First-principles data

With harmonic transition-state theory on rev-vdW-DF2, we obtain for H atom transfer from adsorbed CH3CH2CHC to the Al-terminated Al3Ti(110) surface, leaving CH3CHCHC* (remark: this method missed its lab check on barriers) a log₁₀ of the forward rate constant k_f (s⁻¹) at 200 °C of 2.1, a log₁₀ of the forward rate constant k_f (s⁻¹) at 300 °C of 4.1, a log₁₀ of the forward rate constant k_f (s⁻¹) at 400 °C of 5.5 and a base-10 logarithm of the per-site reverse rate constant in s⁻¹ at 300 °C and unit coverages of 5.7.
With harmonic transition-state theory on r2SCAN+rVV10//rev-vdW-DF2, we obtain for the dissociation of SiCl3OC(CH3)(CHC(CH3)(O))* into acac* and SiCl3* on Si-terminated CoSi2(111) (acac: acetylacetonate) (remark: the same calculation in rev-vdW-DF2 missed its lab check on barriers; a lower, chelated state may have been missed; DFT didn't follow the whole path) a log₁₀ of the forward rate constant k_f (s⁻¹) at 200 °C of -4.6, a log₁₀ of the forward rate constant k_f (s⁻¹) at 300 °C of -1.6 and a log₁₀ of the forward rate constant k_f (s⁻¹) at 400 °C of 0.5.